{"compound": "cleavage of the SbCl3–Cl bond in gas-phase SbCl4", "method": "B2GP-PLYP-D3(BJ)//ωB97X-D3(BJ)", "remark": "not checked against measurements", "bond dissociation energy D_0 [eV]": 0.86}
{"compound": "amorphous Ga-Zn oxide (Ga:Zn = 1:1)", "system": "O atom (neighbours Ga at 1.87 Å (which has 4 O), Zn at 1.99 Å (3 O), Ga at 2.10 Å (5 O), Zn at 2.18 Å (4 O); 3.2 Å from the defect) at an O vacancy (charge +1; the missing O was bonded to 1 Ga and 3 Zn; nearest metals Zn at 1.9 Å, Zn at 2.0 Å, Zn at 2.1 Å, Ga at 2.1 Å and Ga at 3.2 Å)", "method": "r2SCAN", "remark": "a learned potential made the glass; this form is never the stable one in HSE06", "s-orbital spin population in the atom's PAW sphere [electrons]": 0.005, "l = 1 projected spin population in the atom's PAW augmentation sphere [electrons]": 0.037}
{"compound": "amorphous indium gallium zinc oxide with an atomic ratio of In:Ga:Zn = 1:3:2", "system": "O atom (bonded to 2 Ga and 2 Zn; 3.81 Å from the defect) at interstitial H (charge -1; as a hydroxyl; nearest metals Ga at 2.4 Å, Zn at 2.5 Å, In at 3.1 Å, Ga at 3.4 Å and Zn at 3.7 Å)", "method": "HSE06 on r²SCAN geometries", "remark": "such values missed their lab check; a learned potential made the glass; it may ionize in a larger cell; metals trap two of the electrons, and in HSE06 such forms are almost never as stable as charge +1", "oxygen-17 quadrupolar coupling C_Q [MHz]": 3.12}
{"compound": "gaseous [V(SH)4]2", "method": "PBE0-D3(BJ)", "remark": "a ground state's spin is unsure", "dipole moment μ [D]": 2.04, "ε_HOMO [eV]": -6.74, "calculated HOMO-LUMO separation [eV]": 2.74, "ZPE correction to the electronic energy [kJ mol⁻¹]": 207.4, "entropy at 298 K and standard pressure [J/(mol K)]": 614, "harmonic IR peak position of the most intense band [1/cm]": 407}